According to r2SCAN on HSE06 geometries, the O_i–Zr_La center in hexagonal lanthanum(III) oxide (charge 0, spin 1/2, about Cs symmetry, nucleus: Zr with 5 O at 2.01 to 2.13 Å, part of the defect, 3.33 Å from the atom with the most spin) (remark: this charge is never the stable one; the isotropic part lacks core polarization; in a test radical the isotropic part was over 25% off the all-electron value) has an anisotropic component (A∥ − A_iso)/2 of the ⁹¹Zr hyperfine tensor of -2.33 MHz.
According to optB88-vdW//rev-vdW-DF2, Si3H8 adsorbed on Ru/Si-terminated CsCl-type RuSi(110) precovered with 6.2 CO per nm² (0.97 nm² cell) (remark: the same calculation in rev-vdW-DF2 missed its lab check on clean surfaces; it may split as it lands; an adsorbate has partly split) has a ΔE_ads relative to the clean surface (positive = weaker adsorption) of 2.39 eV.
At the LC-ωPBE-D3(BJ)/SMD//B3LYP-D4 level, the aqueous cleavage of the Si-N bond of Si(NH2)3-NH2 (a cluster model of silicon nitride) by water (helped by HF) (3 further explicit waters, etchant at 1 mol/L, associative path) (remark: this method missed its lab check; the change with temperature is unreliable; another of the molecules may react from a side branch more easily; ωB97M-V's Si-N barriers are far below those from measured etch rates) shows a per-bond log10 TST rate (rate in s⁻¹) for 1 M etchant at T = 80 °C of 5.9.
At the PBEsol on r2SCAN geometries level, a recoiling O atom in InGaZnO4 (layered, Ga/Zn-ordered structure, axes b < a < c, bonded to 2 Ga and 2 Zn, 182-atom cell at 0 K, kicked along [0.73 1 0.09], 38° from pointing at a bonded neighbour, on a line that passes 0.5 Å from the O atom 3.2 Å ahead, one trajectory after a recoil of 15.7 eV) (remark: not checked against measurements; may be off, as a trajectory didn't conserve energy well; may depend on the k-points and the cell's size) shows a trajectory maximum of E_pot − E_pot(perfect crystal) of 10.56 eV.
At the r2SCAN level, an In atom (bonded to 5 O and 1 H; to 5 O without the defect; 1.94 Å from the defect) at interstitial H (charge -1; as H on metal; nearest metals In at 1.8 Å, In at 1.9 Å, Ga at 2.8 Å, In at 3.1 Å and In at 3.4 Å) in amorphous indium gallium oxide with an atomic In:Ga ratio of 3:1 (remark: such values missed their lab check, which had only other elements; a learned potential made the glass; usually not the lowest form at this charge) shows a ¹¹⁵In quadrupole coupling C_Q (eQV_zz/h) of 135 MHz and an asymmetry parameter η of the electric field gradient tensor of 0.73.
At the rev-vdW-DF2 level, Mg on S's site in free-standing monolayer 2H-MoS2 (remark: such values missed their lab check) shows an acceptor ionization energy (0/-) of 1.54 eV, a charge-state transition level (0/-) under the CBM of 0.19 eV and a (0/-1) transition level referenced to vacuum of -4.62 eV.
According to r2SCAN+rVV10//rev-vdW-DF2, CH3OH(a) → CH3(a) + OH(a) on Ru(10-15) precovered with 5.9 × 10¹⁴ C2H5/cm² (periodic surface cell of 1.35 square nanometres) (remark: the same calculation in rev-vdW-DF2 missed its lab check on clean surfaces' barriers; the layer has a lower arrangement that the search missed; the search may have missed a lower arrangement of the layer; the clean surface was searched harder than the layer) has a change in transition-state energy from the clean surface, with both energies relative to the gas of 0.79 eV.
At the PW6B95-D3(BJ)//ωB97X-D3(BJ) level, the reaction of Zr(NH2)Cl3 with NH3 to form Zr(NH2)2Cl2 and HCl in the gas phase (remark: the same calculation in ωB97M-V missed its lab check on transition metals' reaction enthalpies) shows a ΔH of reaction at 298 K of 87.2 kJ mol⁻¹.
According to r2SCAN+rVV10//rev-vdW-DF2, adsorbed SiH2Cl2 on Si-terminated Mo3Si(110) carrying 5.9 pre-adsorbed I per nm² (periodic surface cell of 1.35 square nanometres) (remark: the same calculation in rev-vdW-DF2 missed its lab check on clean surfaces; an adsorbed state may be short-lived; it binds differently on the clean surface) has a ΔE_ads relative to the clean surface (positive = weaker adsorption) of 1.38 eV.
At the HSE06 ΔSCF on r2SCAN+rVV10 geometries level, a surface O atom (bonded to H and Si, and to Ga of the adsorbate; donating an H bond to O; level with the adsorbate-free surface's top heavy atom) beside intact adsorbed Ga2Cl6 on α-cristobalite SiO2(101) with 4.9 single silanols per nm² (coverage 0.61 per nm²) (remark: its lab check passed, but had no case like this; partly dissociated, with a bond stretched by over 18%) shows a BE(O 1s) relative to E_vac of the surface prior to adsorption (single-line experimental calibration) of 540.02 eV and a XPS chemical shift of O 1s from the substrate component of 2.07 eV.
At the PBEsol on rescaled r2SCAN geometries level, H trapped at a vacancy of Ni in NiSi2 (space group Fm-3m) (H next to 2 Si, including the vacancy's formation, H taken from H2 gas, removed Ni referred to the pure element) (remark: not checked against measurements) shows a dissolution energy neglecting zero-point vibrations of 3.17 eV and a solution energy including r2SCAN zero-point energy of 3.20 eV.
At the r2SCAN level, the 12 non-hydroxyl O atoms (those within 4 Å of the defect) at interstitial H (charge +1; as a hydroxyl; nearest metals Zn at 2.4 Å, In at 2.7 Å, In at 2.7 Å, Zn at 2.9 Å and Zn at 3.0 Å) in a-InGaZnO (In:Ga:Zn = 2:1:3) (remark: not checked against measurements; a learned potential made the glass; without the cell's charged background, about 0.2 eV higher per unit of positive charge) shows an initial-state contribution to the mean oxygen 1s binding-energy shift from the same atoms in the absence of the defect of 0.22 eV.